{"formula": "Gd3Bi2O8", "sg": "Cm", "xc": "r2SCAN", "E_f [eV/atom]": -2.6}
{"formula": "La2Zn2O5", "sg": "C2/c", "xc": "r2SCAN", "cell volume per atom [Å³/atom]": 14}
{"formula": "YGG(110)", "sg": "Ia-3d", "xc": "r2SCAN", "surface energy γ [J/m2]": 2.0}
{"formula": "YGaN2", "sg": "Pna21", "xc": "HSE06 with spin-orbit coupling where it matters, over all directions", "conduction-band effective mass [m0]": 0.36}